Calculated properties

* Ag1 P2 Sb1 Se6 (#5), two-dimensional structure, 2 layers: r²SCAN+rVV10 CBM effective mass 0.51 m_e
* As2 Ga2 In3 P3 (#8): PBE (remark: doubtful: the gap is so narrow that the bands may be inverted) CBM effective mass 0.02 m_e
* Pt2 S2 Se4 Sn1 (#5): LDA (remark: doubtful) CBM effective mass 0.67 m_e
* Zn3GaAlN4 (Cc): PBE+D3(BJ) CBM effective mass 0.21 m_e